LuYGe2O7 (C2, monoclinic); DFT (r2SCAN) (remark: doubtful); hole mass (harmonic mean over directions) 2.265 m_e
La4Zn4Mg3In (Pm); DFT (r2SCAN); density 5.507 g/cm³; mean distance to the nearest neighbour 2.867 Å; lattice constant a 7.881 Å; lattice constant b 4.742 Å; lattice constant c 8.134 Å; β of the conventional cell 94.66 °